Calculations on Si_Ga with added H near the a-SiO₂/a-InGaZnO₄ interface (2.5 Å into the a-InGaZnO₄ from interface 1) with DFT-r2SCAN (remark: one site in one model; not checked against measurements) yield a passivation energy with respect to molecular H₂ for E_F at midgap of amorphous InGaZnO₄ (exothermic < 0) of -1.19 eV.